Calculations on Ni5Ta (P-62m, hexagonal) (uniaxially strained by -1.5% along [0001]) with MACE-MPA-0 (machine-learned potential) yield a ΔE vs. the undeformed cell of 2.366 meV/atom and a uniaxial stress (tension positive) of -4.284 GPa. Calculations on ordered ScSe0.5S0.5 (R3m, rhombohedral) with GGA-PBEsol yield a θ_D from elastic constants of 441.9 K. Calculations on C2NaSe2 (C2/m, monoclinic) with r²SCAN yield a static dielectric constant of 9. Calculations on PtV5 (Cmmm, orthorhombic) with r²SCAN yield a D(E) averaged from about 0.2 eV below to about 0.2 eV above E_F of 0.804 states/eV per atom, an intraband plasma frequency ω_p (isotropic average) of 4.587 eV and a (ρλ)_avg over directions of 9.206 10⁻¹⁶ Ω m². Calculations on Fe2Nb2PdTi (I4mm, tetragonal) with MS2 yield a D(E) averaged from about 0.4 eV below to about 0.4 eV above E_F of 0.703 states/eV per atom. With GGA-PBEsol, we obtain for ordered Ca2Ta0.5Nb0.5N3 (C2, monoclinic) an E_form of -1.3 eV/atom. With PET-OMAD-S (machine-learned potential), we obtain for AgO2Sc (P63/mmc, hexagonal) (+1% (0001) biaxial strain) a ΔE vs. the undeformed cell of 1.907 meV/atom and a direction-averaged in-plane stress σ_ip (positive for tension) of 2.217 GPa. With LDA, we obtain for ordered Hf0.5Ti1.5Zn (P4mm, tetragonal) an E_form of -0.2 eV/atom.